1. p(2×2) asymmetric-dimer structure of clean Si(100), GeCl4 adsorbed, simulation cell cross-section 1.18 nm²: r²SCAN+rVV10 (remark: a lower, reacted state exists) d_min(Cl_molecule–Si_surface) 3.10 angstrom